- junction between BiScO3 and BiYO3, strained to LaInO3 (001): a dielectric-dependent hybrid + spin-orbit coupling (remark: this method failed a lab check: barrier for electrons) CBM of BiYO3 relative to BiScO3 0.519 eV